Calculated properties

formula  system  functional  remark  product-complex free energy at 25 °C, referenced to the free reactants [kJ mol⁻¹]
OH⁻ attack in aqueous solution that breaks the Si–Si bond of SiH<sub>2</sub>-Si on a (100)-type edge of a ten-atom silicon cage passivated with hydrogen  extra explicit waters: 3, etchant: 1 M, mechanism: associative  ωB97M-V/C-PCM//B3LYP-D4  this method missed its lab check  -51.9